Calculated properties

## hydroxylated (-111) surface of monoclinic HfO2 with terminal and bridging OH coverages of 2.3 and 2.3 nm⁻², respectively, MoO2Cl2 adsorbed on a full inhibitor layer of butanethiol (bound by BuSH + OH* → C4H9S* + H2O; 3.8 per nm²), cell footprint 1.31 nm²
transition-state theory on optB88-vdW//r2SCAN+rVV10 results
remark: not checked against measurements; with estimated vibrations
activation energy of non-dissociative desorption at 400 °C (Arrhenius): 0.96 eV
base-10 logarithm of the rate constant for desorption of the intact molecule in s⁻¹ at 250 °C: 7.8
base-10 logarithm of the rate constant for desorption of the intact molecule in s⁻¹ at 400 °C: 9.9
base-10 logarithm of the rate constant for desorption of the intact molecule in s⁻¹ at 550 °C: 11.2

## clean (100)-oriented TiN surface, reaction GaMe3 → C3H8Ga* + H* (by C-H scission, on the surface's metal atoms; GaMe3 = trimethylgallium) at a full inhibitor layer of aniline (bound by aniline → C6H6N* + ½ H2; 4.5 per nm²), in-plane cell area 1.78 nm², pressure of the gas 10 Pa
transition-state theory on rev-vdW-DF2//r2SCAN+rVV10 results
remark: not checked against measurements; from a constrained structure, not a true saddle; with estimated vibrations
Arrhenius activation energy of the reaction from the adsorbed state at 250 °C: 1.90 eV
log10 of the first-order rate constant for reaction of the adsorbed species, in s⁻¹, at 250 °C: -8.4
log10 of the probability of reaction per gas-surface collision at 250 °C: -22.0

## clean (111) surface of copper, reaction Ru(EtCp)(dmpd) → C14H19Ru* + H* (by C-H scission; Ru(EtCp)(dmpd) = (2,4-dimethylpentadienyl)(ethylcyclopentadienyl)ruthenium) at a full inhibitor layer of 3-hexyne (bound by hexyne → C6H9* + ½ H2; 2.7 per nm²), in-plane cell area 1.48 nm², pressure of the gas 10 Pa
transition-state theory on optB88-vdW//r2SCAN+rVV10 results
remark: not checked against measurements; a product has no bond to the surface, and might desorb; an unconfirmed saddle; the inhibitors move aside, over an unknown barrier; with estimated vibrations
log10 of the reverse rate constant in s⁻¹ at 250 °C: 9.0

## a-Si3N4 slab terminated by NH2 (4.3 nm⁻²) and NH (4.3 nm⁻²), tetrakis(dimethylamido)hafnium adsorbed on a full inhibitor layer of benzoic acid (bound by PhCOOH + NH2* → C7H5O2* + NH3; 4.3 per nm²), in-plane cell area 1.16 nm², pressure of the gas 10 Pa
transition-state theory on HSE06-D3(BJ)//r2SCAN+rVV10 results
remark: not checked against measurements; one patch of a glass that a learned potential made; the slab has a lower form; with estimated vibrations
log10 θ_eq of the intact molecule at 250 °C, neglecting reactions: -8.4